DFT results

* LiRhO2 (R-3m), on the lattice of LiCoO2: DFT (PBEsol) static ε_r 13.7
* tetragonal Al2AsSb (P-4m2, #115): DFT (PBEsol) (remark: doubtful) static ε_r 13.0